Calculated properties

Zr on Hf's site next to a vacancy of Hf in monoclinic HfO2 (space group P21/c) was studied in HSE06 (remark: Zr_Hf–v_Hf(-4) may not be converged), where its metastable (3−/4−) level relative to the valence band maximum equals 1.86 eV and its metastable (3−/4−) level's depth below the conduction band minimum equals 3.83 eV.